Calculated properties

1. Ti2In2N (space group R-3m), neutral In-on-Ti antisite, 35-atom cell, from the pure elements: PBEsol formation enthalpy 3.49 eV
2. Al3CoLa3Si2 (space group P-62m, no. 189), (10-10) surface plane, 12.2 Å film: PET-OMat-S (machine-learned potential) specific surface energy 0.90 J/m²
3. AuNi2PtSc4 (space group R-3m, no. 166): SevenNet-0 (machine-learned potential) formation energy -0.77 eV per atom
4. FeNi5 (space group P4/mmm, no. 123), (110) surface plane, 6.9 Å film: PBEsol net spin moment 0.98 μB per atom
5. Ir2NiPt2 (space group C2/m, no. 12): SevenNet-l3i5 (machine-learned potential) Voigt–Reuss–Hill shear modulus 82.98 GPa, Hill-averaged Young's modulus 223.0 GPa, maximum zone-centre vibrational frequency of the computational cell 247.3 cm-1, formation energy referenced to the R-3m phases of Ir4Ni and Pt4Ni 42.06 meV/atom, Poisson's ratio (Voigt–Reuss–Hill average) 0.344, longitudinal sound velocity vl (polycrystalline) 4.263 km/s
6. WMo2Se4Te2 (space group Cm), sheet, 1 layer: r²SCAN (remark: doubtful) IP 5.58 eV
7. Bi3Ca2In2, (001) thin film, about 10 Å thick ({0001} on the underlying hexagonal axes), with Cd for the outermost In: HSE06 workfunction 5.02 eV
8. Ru2Ti3W, (110) thin film, about 9 Å thick, with Pt for the outermost Ru: PBEsol workfunction 4.57 eV
9. K2NiF4-type CoF4K2, (001) surface plane, 19.6 Å film: MS-B86bl computed VBM–CBM gap 0.00 eV
10. LiNbO6Sc2 (space group R3, no. 146), neutral point defect V_Nb, 40-atom cell: mBEEF net spin magnetization integrated over the cell 5 Bohr magnetons, max. atomic spin moment ms 0.711 Bohr magnetons
11. BiO3Sc (space group R-3, no. 148): r²SCAN lattice parameter along the a axis 5.722 Å, lattice parameter c 14.65 Å
12. AgLa6Mg5 (space group Cmmm, no. 65), (010) surface plane, 16.5 Å film: BEEF-vdW density of electronic states g(E) within roughly 0.2 eV on either side of the Fermi level 1.347 states/eV per atom
13. IrNi3 (space group P4/mmm): PBEsol density of electronic states g(E) within roughly 0.4 eV on either side of the Fermi level 1.656 states/eV per atom, spin polarization near EF -16.79 %, max. atomic spin moment ms 0.516 Bohr magnetons
14. Ge4SiSn (space group P1, no. 1): r²SCAN lattice parameter along the a axis 4.087 Å, lattice parameter b 7.095 Å, lattice parameter c 10.80 Å
15. Br4Pb6Se3Te (space group P1, no. 1): LDA harmonic average of the effective mass of holes over crystal directions 0.439 m_0
16. Al2Ga2NP3 (space group Cm, no. 8), (010) surface plane, 7.3 Å film: LDA (remark: doubtful: it includes the strain energy of another functional's geometry) specific surface energy 0.91 J/m²
17. Y2ZrO5 (space group C2/c), neutral Zr-on-Y antisite, 32-atom cell, from the pure elements: PET-OMat-S (machine-learned potential) formation enthalpy 1.10 eV
18. S8Sn2TaZr (space group P2/m, no. 10): LDA density of electronic states g(E) within roughly 0.4 eV on either side of the Fermi level 0.255 states/eV per atom
19. AgCl3Na2 (space group I4/mmm, no. 139), (110) surface plane, 11.1 Å film: N12-SX IP 6.08 eV
20. PdRh2Se4 (space group I4_1/amd, no. 141): r²SCAN lattice parameter along the a axis 7.354 Å, lattice parameter c 10.40 Å
21. MnMoV2 (space group Fm-3m, no. 225), point defect Ti_V, 12.5% Ti: PBEsol density of electronic states g(E) within roughly 0.4 eV on either side of the Fermi level 0.735 states/eV per atom
22. LaLu2O6Y (space group Pmn2_1, no. 31): PBEsol (remark: doubtful) effective mass of electrons 0.92 m_0
23. OSU (space group P4/nmm, no. 129), (100) surface plane, 3.7 Å film: r²SCAN (remark: doubtful) density of electronic states g(E) within roughly 0.2 eV on either side of the Fermi level 0.426 states/eV per atom, spin polarization near EF 100 %
24. Nb6PtAl (space group Pm-3), Si substituting for Al, 1 in 4: r²SCAN ΔE_sub -0.51 eV
25. Co6Cu5Ru3 (space group P3m1, no. 156), point defect Ag_Ru (site 2 of 3), 11.1% Ag: r²SCAN density of electronic states g(E) within roughly 0.4 eV on either side of the Fermi level 0.768 states/eV per atom, spin polarization near EF -22.03 %, max. atomic spin moment ms 1.939 Bohr magnetons
26. AuCuF5 (space group C2/c, no. 15), point defect Li_Cu, 1 in 4: PBEsol+DMFT (remark: doubtful: the run may have ended in a false, metastable or unconverged electronic or spin state) maximum long-time d-shell magnetic moment in the paramagnetic phase 0.980 Bohr magnetons, maximum instantaneous local moment of a d shell 0.995 Bohr magnetons
27. Hf3MnSc3SeTe (space group P-6, no. 174): PBEsol computed VBM–CBM gap 0.00 eV
28. Au3KLiNaP2 (space group R3m, no. 160): OFR2 cell volume per atom 21.7 Å^3/atom
29. UOs2 (space group P63/mmc): HSE06 computed VBM–CBM gap 0.00 eV
30. Ag2Al (space group Cm, no. 8), (010) surface plane, 5.8 Å film: LDA (remark: doubtful: it includes the strain energy of another functional's geometry) specific surface energy 1.38 J/m²
31. Cd3B2O6 (space group P-1), neutral B vacancy (site 1 of 2), 44-atom cell: r²SCAN net spin magnetization integrated over the cell 1 Bohr magnetons, max. atomic spin moment ms 0.321 Bohr magnetons
32. BeCdHgTe3 (space group Cm): PBEsol wavenumber of the lowest-lying optical phonon at the Brillouin zone centre (negative if imaginary) 29.41 cm-1